| formula | space group | system | theory | remark | result |
|---|---|---|---|---|---|
| CCl$_{3}$F$_{3}$Sn | C2/m, #12 | - | HSE06+D3 | doubtful | hole conductivity effective mass (directional harmonic mean) 3.918 m₀ |
| HfPtS$_{2}$Se$_{2}$ | Cm, #8 | - | r2SCAN+rVV10 | doubtful | hole conductivity effective mass (directional harmonic mean) 1.330 m₀ |
| Na2LaYS4 | P2/m | - | DFT (PBEsol) | - | hole conductivity effective mass (directional harmonic mean) 0.667 m₀ |
| SrCaSCl$_{2}$ | P2/m, #10 | - | TASK | - | hole conductivity effective mass (directional harmonic mean) 1.453 m₀ |
| ordered SrZr$_{0.5}$Hf$_{0.5}$O$_{3}$ | Fm$\bar{3}$m, #225 | - | r2SCAN+rVV10 | doubtful | hole conductivity effective mass (directional harmonic mean) 1.246 m₀ |
| CsRbSrH$_{4}$ | Cmcm, #63 | - | DFT (PBEsol) | - | hole conductivity effective mass (directional harmonic mean) 1.143 m₀ |
| ordered Cs$_{1.5}$Na$_{0.5}$AuSb | Pm, #6 | - | hybrid DFT (HSE06) | doubtful | hole conductivity effective mass (directional harmonic mean) 1.428 m₀ |
| Al$_{2}$SSe$_{2}$ | I4$_{1}$md, #109 | - | AM05 | - | hole conductivity effective mass (directional harmonic mean) 0.521 m₀ |
| ordered Cs$_{2}$AuAs$_{0.5}$P$_{0.5}$ | Amm2, #38 | uniaxial strain ε = -1.6% along [100] | DFT (r2SCAN) | - | hole conductivity effective mass (directional harmonic mean) 0.927 m₀; E(ε) − E(0) 0.470 meV/atom; uniaxial stress (tension positive) -0.230 GPa |
| NaBrF | I4/mmm, #139 | - | DFT (r2SCAN) | - | hole conductivity effective mass (directional harmonic mean) 1.139 m₀ |
| YSc$_{2}$In$_{2}$N$_{5}$ | R3m, #160 | uniaxial strain ε = +0.5% along [0001] | DFT (PBEsol) | - | hole conductivity effective mass (directional harmonic mean) 0.411 m₀; E(ε) − E(0) 0.275 meV/atom; uniaxial stress (tension positive) 1.607 GPa |
| SrMoS$_{4}$ | I4$_{1}$/amd, #141 | - | LAK | - | hole conductivity effective mass (directional harmonic mean) 2.224 m₀ |